DFT results

RbSbBrF$_3$ (space group P$\bar{1}$, triclinic); r²SCAN; E$_{form}$ -2.37 eV per atom
PbFCl-type LaSF; PBE; E$_{form}$ -3.10 eV per atom
ZrTiRh$_4$Sn$_2$ (space group P4/mmm, tetragonal); r²SCAN; E$_{form}$ -0.81 eV per atom
CsZnAsS4 (space group I-4); r2SCAN+rVV10; E$_{form}$ -0.71 eV per atom
ThCN (space group C2/c); r²SCAN; E$_{form}$ -1.14 eV per atom
CaMg(CO$_3$)$_2$ (space group R$\bar{3}$c, rhombohedral); r²SCAN; E$_{form}$ -2.32 eV per atom; vs experiment: formation enthalpy -2317 kJ/mol (dolomite, 298 K, cation-disordered)
Eu$_2$ScO$_3$Cl (space group P4/nmm, tetragonal); PBE; E$_{form}$ -2.98 eV per atom
NaTl$_3$VCl$_6$ (space group R$\bar{3}$m, rhombohedral); r2SCAN+U; E$_{form}$ -1.42 eV per atom
ThFe$_2$P$_2$ (space group P4/nmm, tetragonal); r²SCAN; E$_{form}$ -0.80 eV per atom
Li$_5$Al$_3$V$_2$O$_{10}$ (space group C2/m, monoclinic); r2SCAN+U; E$_{form}$ -2.79 eV per atom
Cs$_2$HgZnF$_6$ (space group P4/mmm, tetragonal); r2SCAN+rVV10; E$_{form}$ -2.54 eV per atom
Fe$_2$MnGa (space group R$\bar{3}$m, rhombohedral); r²SCAN; E$_{form}$ -0.07 eV per atom